{"compound": "WMoRh2", "space_group": "P4/mmm, tetragonal", "method": "SOGGA", "stiffness matrix element C13 [GPa]": 211.1, "stiffness matrix element C33 [GPa]": 533.1, "stiffness matrix element C44 [GPa]": 215.2, "isotropic Poisson ratio (VRH)": 0.269, "polycrystalline longitudinal elastic wave velocity v_l [km s⁻¹]": 6.234, "speed of sound (shear waves, polycrystal) [km s⁻¹]": 3.502}
{"compound": "In2Ga3N2As3", "space_group": "Imm2", "method": "MACE-MPA-0 (machine-learned potential)", "remark": "doubtful: it relaxed to a cell whose proportions differ from the given one's by over 8%", "elastic-constant Debye temperature T_D [K]": 258.9}